Simulation summary

Formula & Symmetry & System & Functional & Remark & Result \\
\hline
Si–O bond cleavage in Si(OSiH3)F2-OSiH3 (a cluster model of SiO2) by F⁻ in aqueous solution & - & no added explicit water, 1 mol L⁻¹ etchant, associative reaction path & ωB97M-V/SMD//B3LYP-D4 & this method missed its lab check; with so few waters the separated reactants lie too high, so the etchant seems too reactive & reactant-complex free energy at 25 °C, referenced to the free reactants 15.4 kJ/mol; Gibbs free energy of the first transition state (Si-F bond formation) relative to the separated reactants at 25 °C 24.0 kJ/mol; ΔG of the adduct intermediate with respect to the separate reactants at 25 °C -91.2 kJ/mol; ΔGPC relative to isolated reactants (T = 25 °C) 30.4 kJ/mol \\
Ge(111) terminated by one H atom per outermost Ge atom & - & reaction Ge-H* + ZnEt2 → Ge-ZnEt* + C2H6 (ligand exchange on a hydrogen-ended surface), 1.25 nm² simulation cell & r2SCAN+rVV10 & - & transition-state interatomic distance of the H–C bond made in the reaction 1.68 Å; transition-state interatomic distance of the Zn–Ge bond made in the reaction 2.73 Å; TS bond length of the Ge–H bond that is cleaved 1.90 Å; TS bond length of the Zn–C bond that is cleaved 2.10 Å; lower bound on the imaginary frequency of the transition state 1015 cm^-1 \\
(101) surface of α-cristobalite SiO2 with 4.9 Q³ silanols/nm² & - & band of the Si-O stretch of OH bonded to Si (2 modes per cell) at the reacting site after the step Hf-O-H* + InMe3 → Hf-O-InMe2* + CH4 (earlier: HfCl4 binds at O-H and loses Cl as HCl, then H2O replaces the grafted group's Cl with OH, releasing HCl (three times)), slab model with a cell area of 1.6 nm² & r2SCAN+rVV10 & not checked against measurements; the product may have lower forms & infrared intensity I⊥ (per cell, field perpendicular to the surface plane) 110 km/mol \\
O_i in a-InGaZnO4 & - & at a site where it rests at charge 0 as a peroxide ion, with O bonded to Ga at 1.87 Å, Zn at 2.24 Å, and O bonded to Zn at 2.02 Å, Zn at 2.17 Å, In at 2.31 Å & HISS & a learned potential made the glass; not checked against measurements, and a related check on crystals missed; one site in one model; includes a lasting rearrangement of the glass & transition level (0/2-) below Ec 1.36 eV; transition level (0/2-) above Ev 2.19 eV \\
reaction Mo((CH3)3CN)2(N(CH3)2)2* → Mo((CH3)3CN)2(N(CH3)2)* + N(CH3)2* on Mo(321) precovered with 1.8 (CH3)3CN per nm² & - & periodic surface cell of 1.67 square nanometres & optB88-vdW//rev-vdW-DF2 & the same calculation in rev-vdW-DF2 missed its lab check on clean surfaces' barriers; it may split as it lands & Ea from the adsorbed reactant 0.54 eV \\
a 5-atom Bi cluster on monolayer MoTe2 & - & unreacted with the surface & rev-vdW-DF2 & the same calculation in r2SCAN+rVV10 missed its lab check & heaped or upright minus flat-lying energy difference -0.89 eV \\
Si2H6* → 2 SiH3* on Si-terminated NiSi2(111) with 1.7 PF3/nm² preadsorbed & - & periodic surface cell of 1.15 square nanometres & rev-vdW-DF2 & not checked against measurements; an adsorbed state may be short-lived & reaction energy E_rxn, non-interacting separate adsorbates -1.14 eV \\
amorphous indium gallium oxide with an atomic In:Ga ratio of 3:1 & - & In atom (bonded to 6 O; 3.29 Å from the defect) at interstitial H (charge -1; as H on metal; nearest metals In at 1.8 Å, In at 2.0 Å, Ga at 2.9 Å, In at 3.1 Å and In at 3.3 Å) & LAK on r2SCAN geometries & such values missed their lab check, which had only other elements; a learned potential made the glass; usually not the lowest form at this charge; the sign means little, as η is near 1 & quadrupole coupling constant C_Q of ¹¹⁵In 241 MHz \\
reaction Hf(MeCp)2N* → Hf(MeCp)2* + N* on Hf/N-terminated HfN(100) & - & - & harmonic transition-state theory on rev-vdW-DF2 & this method missed its lab check on barriers; the barrier may be far too high, as the path may not begin at the reactant's lowest pose & log10(k_rev/s⁻¹) at 300 °C, per site at unit coverages 9.9 \\
vapor-phase conversion of MoBr4 and SiH2Cl2 into MoHBr3 and SiHBrCl2 by exchange of ligands & - & - & transition-state theory with Eckart tunneling on PBE0-D3(BJ)//ωB97X-D3(BJ) & not checked against measurements; part of the path wasn't followed, so the barrier may be higher & log10 of the bimolecular rate constant in cm³/(molecule·s) at 100 °C (high-pressure limit) -25.9; log10 of the bimolecular rate constant in cm³/(molecule·s) at 200 °C (high-pressure limit) -23.5; log10 of the bimolecular rate constant in cm³/(molecule·s) at 300 °C (high-pressure limit) -22.0; log10 of the bimolecular rate constant in cm³/(molecule·s) at 400 °C (high-pressure limit) -20.8 \\
amorphous In-Zn oxide (In:Zn = 1:5) & - & O atom (bonded to 1 In and 2 Zn; 2.76 Å from the defect) at interstitial H (charge +1; as a hydroxyl; nearest metals Zn at 2.4 Å, Zn at 2.4 Å, Zn at 2.6 Å, Zn at 2.6 Å and In at 2.7 Å) & r2SCAN & such values missed their lab check; a learned potential made the glass & ¹⁷O C_Q 3.00 MHz; asymmetry parameter η of the electric field gradient tensor 0.75 \\
single H atom inserted into amorphous Ta4N & - & energetically most favourable site in one cell, with tantalum neighbours 1.92, 1.99 and 2.00 Å away, ZPVE omitted & RPBE on rescaled r2SCAN geometries & not checked against measurements; a learned potential made the glass & lowest site solution energy per atom referenced to gaseous H2 -0.40 eV \\
beta-gallium(III) oxide & No. 12 & Sn–Be complex (Sn_Ga–Be_Ga), charge +1, spin 1/2, on the Ga site with 4 O at a mean 1.84 Å and the Ga site with 6 O at a mean 2.00 Å, about Cs symmetry, nucleus: Be with 3 O at 1.59 to 1.67 Å, part of the defect, 1.95 Å from the atom with the most spin & DD-PBE0 on HSE06 geometries & - & ⁹Be isotropic hyperfine interaction constant a 2.29 MHz; axial component b of the beryllium-9 hyperfine tensor (A∥ = A_iso + 2b) -1.08 MHz; ⁹Be quadrupole coupling constant 1.24 MHz; local spin population from Voronoi analysis -0.006 electrons \\
otherwise hydrogen-covered InN(0001) surface & - & reaction GaCH3(g) + NH2* → NH(GaH(CH3))* (insertion in a surface bond) at a surface In atom, fractional H surface coverage 0.75, In-H at a neighbouring site, slab supercell with 1.30 nm² surface area per side & r2SCAN+rVV10 & the surface rearranged as it relaxed & product-state bond length of the newly formed Ga–N bond 1.81 Å; product-state bond length of the newly formed Ga–H bond 1.80 Å \\
gaseous VMe3 & - & name: trimethylvanadium & G0W0@ωB97X-D3(BJ)//ωB97X-D3(BJ) & not checked against measurements & BE of occupied level 7 (levels counted from the highest, degeneracies grouped) 13.6 eV; BE of occupied level 8 (levels counted from the highest, degeneracies grouped) 13.6 eV; BE of occupied level 9 (levels counted from the highest, degeneracies grouped) 21.3 eV \\
HCHO* → HCO* + H* on Rh(111) precovered with 3.0 PF3/nm² & - & periodic surface cell of 1.01 square nanometres & harmonic transition-state theory on rev-vdW-DF2 & this method missed its lab check on clean surfaces' barriers; any barrier to entering the layer is left out & log10 γ (reaction probability per gas-phase collision with the surface, no blocking by the layer, 300 °C) 0.0 \\